DFT (r2SCAN) run on Fe-Co compound FeCo₄ in I4/mmm finished: site-resolved magnetic moment (Fe) = 3.01 μB
DFT (r2SCAN) run on Ti-Nb-Mn compound TiNb₂Mn₃ in P4/mmm finished: site-resolved magnetic moment (Ti) = -0.29 μB, site-resolved magnetic moment (Nb) = -0.20 μB
DFT (r2SCAN) run on Mn-Fe-Rh compound MnFe₅Rh₆ in Cmmm finished: site-resolved magnetic moment (Mn) = 3.95 μB
r²SCAN+U+rVV10 run on C₁₀H₂₂MnN₄O₁₆P₄ in P-1 finished: site-resolved magnetic moment (Mn) = 4.25 μB
DFT (r2SCAN) run on HfCo5B2 in Immm finished: site-resolved magnetic moment (Hf) = -0.10 μB, site-resolved magnetic moment (B) = -0.08 μB
DFT (r2SCAN) run on platinum chromium titanium oxide (PtCrTiO₆) in P4₂nm finished: site-resolved magnetic moment (Pt) = -0.04 μB, site-resolved magnetic moment (Cr) = 1.82 μB, site-resolved magnetic moment (Ti) = 0.05 μB
DFT (r2SCAN) run on Sc-Zr-Al compound ScZrAl in P4/nmm finished: site-resolved magnetic moment (Sc) = 0.09 μB
r²SCAN+rVV10 run on C₁₂H₂₈Cl₂CuN₄O₁₀ in P-1 finished: site-resolved magnetic moment (Cu) = 0.59 μB
DFT (r2SCAN) run on BaCrCoP2 in I-4m2 finished: site-resolved magnetic moment (Cr) = 2.39 μB, site-resolved magnetic moment (Co) = -1.34 μB, site-resolved magnetic moment (P) = -0.11 μB
DFT (r2SCAN) run on ScTiGe in P-62m finished: site-resolved magnetic moment (Sc) = 0.06 μB
r²SCAN+rVV10 run on Ca3EuI8 in R-3m finished: site-resolved magnetic moment (Eu) = 6.92 μB
DFT (r2SCAN) run on iron nickel nitride (Fe₃NiN) in Cmcm finished: site-resolved magnetic moment (Ni) = 0.95 μB, site-resolved magnetic moment (N) = 0.05 μB
r²SCAN+U run on rubidium magnesium vanadium fluoride (Rb₄Mg₃VF₁₂) in Im-3m finished: site-resolved magnetic moment (V) = 2.29 μB